| Compound | System | Functional | Remark | Result |
|---|---|---|---|---|
| the reaction CH3CHC(O)CHCHCCH* → CH2CHC(O)CHCHCCH* + H* on Mo(110) | - | rev-vdW-DF2 | not checked against measurements | ΔE$_{r}$ (each adsorbed species calculated separately) -0.60 eV |
| clean W(110) | reaction C4H10O3P* + H2O → BuPO3H2 + OH* at a full inhibitor layer of butylphosphonic acid (bound by BuPO3H2 → PC4H10O3* + ½ H2; 5.4 per nm²), in-plane cell area 1.48 nm² | optB88-vdW//r2SCAN+rVV10 | r2SCAN+rVV10 missed its lab check on layers' densities and losses; other bonds change too | energy change of reaction from isolated reactants to adsorbed products 0.58 eV; net reaction energy with reactants and products at infinite separation 1.73 eV; desorption energy of the gaseous by-product 1.14 eV |
| amorphous WO$_{3}$ with 4.1 OH/nm² (model of the native oxide on W) | reaction O-H* + Hf(OiPr)4 → O-Hf(OiPr)3* + iPrOH (Hf(OiPr)4 = tetraisopropoxohafnium), in-plane cell area 1.46 nm² | r2SCAN+rVV10 | not checked against measurements; one patch of a glass that a learned potential made; other bonds change too | energy change of reaction from isolated reactants to adsorbed products -2.91 eV; net reaction energy with reactants and products at infinite separation -1.61 eV; desorption energy of the gaseous by-product 1.29 eV |
| RhH(PF$_{3}$)$_{4}$ + H → Rh(PF$_{3}$)$_{4}$ + H$_{2}$ reaction with all species adsorbed on Rh(111) | - | RPBE//rev-vdW-DF2 | this method puts whole depositions too far uphill; an adsorbed state has a lower form, perhaps behind a barrier | ΔE$_{r}$ (each adsorbed species calculated separately) -0.66 eV |
| the reaction Ir(C2H4)* → Ir* + C2H4* on Ir(211) | - | r2SCAN+rVV10//rev-vdW-DF2 | this method puts whole depositions too far uphill | ΔE$_{r}$ (each adsorbed species calculated separately) 0.06 eV |
| surface reaction Al(N(CH$_{3}$)$_{2}$)(C5H5)* → Al(N(CH$_{3}$)$_{2}$)* + C5H5* on NiAl(110) (Al/Ni termination) | - | rev-vdW-DF2 | this method puts whole depositions too far uphill | ΔE$_{r}$ (each adsorbed species calculated separately) 0.57 eV |
| non-crystalline SiO$_{2}$ of normal mass density from a bond-switching simulation | reaction Si-O + NH3 → Si-NH2 + H-O of one molecule with one Si-O bond, representative scissile bond of 1.61 Å, attacked Si center 4-fold coordinated by O, departing O 2-fold by Si with a bond angle of 146° | rev-vdW-DF2 on r2SCAN+rVV10 geometries | the same calculation in r2SCAN+rVV10 missed its lab check on reaction energies; the glass is a bond-switching model; other bonds change too | energy change on reaction, starting from the free gas and the gas-free glass (negative when favoured) 0.98 eV |
| carbon-depositing step CHCC* → CHC* + C* on the (10$\bar{1}$1) face of ruthenium | - | optB88-vdW//rev-vdW-DF2 | not checked against measurements | ΔE$_{r}$ (each adsorbed species calculated separately) -0.73 eV |
| hydroxylated m-ZrO$_{2}$($\bar{1}$11) with 4.5 bridging OH/nm² | reaction O-H* + HfCp(OMe)3 → O-Hf(OMe)3* + CpH (HfCp(OMe)3 = (cyclopentadienyl)trimethoxohafnium), in-plane cell area 1.33 nm² | optB88-vdW//r2SCAN+rVV10 | not checked against measurements | energy change of reaction from isolated reactants to adsorbed products -3.26 eV; net reaction energy with reactants and products at infinite separation -2.51 eV; desorption energy of the gaseous by-product 0.75 eV |
| H-covered Si(001)-2×1, with its top layer of Ge | reaction H* + H* → H2(g) (recombinative desorption) at the two atoms of one dimer (Ge-H and Ge-H), in-plane supercell area 2.36 nm² | r2SCAN+rVV10 | not checked against measurements | E$_{rxn}$ to fully separated products 1.53 eV; ΔE(ads. products), pre-desorption reaction energy 1.46 eV; desorption energy of the gaseous product 0.06 eV |
| amorphous Si3N4 with 4.3 NH2 and 4.3 NH per nm² | reaction [C2H3O2]* + Hf(OtBu)4 → OtBu* + [C2H3O2]Hf(OtBu)3 (Hf(OtBu)4 = tetrakis(tert-butoxo)hafnium) at a full inhibitor layer of acetic acid (bound by AcOH + NH2* → C2H3O2* + NH3; 4.3 per nm²), 1.16 nm² cell | ωB97M-V//r2SCAN+rVV10 | not checked against measurements; its edge-sharing tetrahedra may be unusually reactive; one patch of a glass that a learned potential made; the slab has a lower form | energy change of reaction from isolated reactants to adsorbed products -0.86 eV; net reaction energy with reactants and products at infinite separation -0.11 eV |
| SiH$_{2}$N(C(CH$_{3}$)(NCH$_{3}$))(CH$_{3}$)* → SiHN(C(CH$_{3}$)(NCH$_{3}$))(CH$_{3}$)* + H* on the Ni/Si-terminated NiSi(111) surface | - | RPBE//rev-vdW-DF2 | not checked against measurements; the surface itself rearranges | ΔE$_{r}$ (each adsorbed species calculated separately) -0.35 eV |
| the reaction Al(C2H5)3Cl* + CoCl* → Al(C2H5)2Cl* + Co(C2H5)Cl* on Al/Co-terminated CoAl(110) | - | r2SCAN+rVV10//rev-vdW-DF2 | this method puts whole depositions too far uphill; the energy of spin polarization is rev-vdW-DF2's; the program warned about an electronic state; the slab's lower magnetic state isn't used | ΔE$_{r}$ (each adsorbed species calculated separately) -0.21 eV |
| bare TiN(100) | reaction hexyne → C6H9* + H* (by C-H scission, on the surface's metal atoms; hexyne = 3-hexyne), 1.16 nm² cell | RPBE//r2SCAN+rVV10 | not checked against measurements | energy change from isolated reactants to adsorbed products, surface annealed 0.80 eV |
| chlorine-terminated rutile TiO$_{2}$ (110) facet with 2.6 bridging and 2.6 singly coordinated Cl per nm² | etch step *TiCl2 + HCl(g) → *TiCl2-Cl + H (on 1 O) (HCl splitting its H-Cl bond), initial bond lengths of one Ti at the site: Ti–O 1.83, 1.84, 1.96, 2.01 Å and Ti–Cl 2.47, 2.50 Å, 1.15 nm² cell | rev-vdW-DF2//r2SCAN+rVV10 | not checked against measurements; includes the strain of a crowded layer; other bonds change too; sensitive to the slab's thickness; the product isn't quite the equation's | energy of the product relative to the separated reactants -0.11 eV |
| splitting of chemisorbed SiFI₃ into adsorbed SiFI₂ and an iodine adatom on Si-terminated Mo₃Si(110) | - | optB88-vdW//rev-vdW-DF2 | not checked against measurements | ΔE$_{r}$ (each adsorbed species calculated separately) -0.53 eV |
| the reaction TiF2* + H* → TiF* + HF* on Si/Ti-terminated Ti5Si3(0001) | - | r2SCAN+rVV10//rev-vdW-DF2 | this method puts whole depositions too far uphill; run without spin, with rev-vdW-DF2's change with spin added; the program warned about an electronic state | ΔE$_{r}$ (each adsorbed species calculated separately) 3.29 eV |
| TaCl$_{5}$* + NH* formation from Ta(NH)Cl$_{5}$* on the (10$\bar{1}$1) plane of ε-TaN with a terminating N layer | - | r2SCAN+rVV10//rev-vdW-DF2 | this method puts whole depositions too far uphill | ΔE$_{r}$ (each adsorbed species calculated separately) -1.25 eV |
| Ge(111) surface covered with adsorbed hydrogen | reaction BH3(g) + H* → BH2* + H2(g) (exchange with a surface group; the two bonds swap partners) at a surface Ge atom, in-plane supercell area 1.25 nm² | HSE06-D3(BJ)//r2SCAN+rVV10 | not checked against measurements | net reaction energy including product desorption, from separated reactants to separated products -0.05 eV |
| amorphous Al$_{2}$O$_{3}$ with 7.2×10¹⁴ OH/cm² | reaction [C4H12NSi]* + Ru(tmm)(CO)3 → [C4H12NSi]Ru(tmm)(CO)2* + CO (Ru(tmm)(CO)3 = tricarbonyl(trimethylenemethane)ruthenium) at a full inhibitor layer of bis(dimethylamino)dimethylsilane (bound by SiMe2(NMe2)2 + H* → SiC4H12N* + C2H7N; 1.8 per nm²), less one molecule per cell,, in-plane cell area 1.11 nm² | ωB97M-V//r2SCAN+rVV10 | not checked against measurements; one patch of a glass that a learned potential made; the slab has a lower form | energy change of reaction from isolated reactants to adsorbed products 0.13 eV; net reaction energy with reactants and products at infinite separation 0.42 eV |
| decomposition of adsorbed OH to H and O adatoms over aluminum-terminated gamma-TiAl(110) | - | rev-vdW-DF2 | not checked against measurements | ΔE$_{r}$ (each adsorbed species calculated separately) -1.37 eV |
| the reaction SiBr2I2* → SiBr2I* + I* on Si-terminated tetragonal MoSi2(112) | - | r2SCAN+rVV10//rev-vdW-DF2 | not checked against measurements; an adsorbate has partly split | ΔE$_{r}$ (each adsorbed species calculated separately) -0.76 eV |
| the reaction NH* → H* + N* on Si-terminated ZrSi2(021) (axes c < a < b) | - | RPBE//rev-vdW-DF2 | not checked against measurements | ΔE$_{r}$ (each adsorbed species calculated separately) 0.13 eV |
| MoO$_{2}$Cl$_{2}$* → MoO$_{2}$Cl* + Cl* on the Si-terminated Mo$_{5}$Si$_{3}$(110) surface | - | r2SCAN+rVV10//rev-vdW-DF2 | this method puts whole depositions too far uphill | ΔE$_{r}$ (each adsorbed species calculated separately) -0.76 eV |